Task: estimate the RPBE ΔSCF on r²SCAN+rVV10 geometries result for a surface Ir atom (bonded to 9 Ir, and to Cl of the adsorbate; 0.1 Å above the adsorbate-free surface's top heavy atom; one of 2 alike) beside intact adsorbed WOCl4 on clean Ir(111) (surface concentration Γ = 0.98 nm⁻²) (remark: its lab check passed, but had no case like this; partly dissociated, with a bond stretched by over 18%; at best metastable, as a reacted form is lower).
Answer: binding energy of the Ir 4f7/2 photoemission line (zero at the Fermi level, calibrated using one measured line) 60.60 eV and Ir 4f7/2 chemical shift referenced to the substrate's own Ir 4f7/2 line -0.21 eV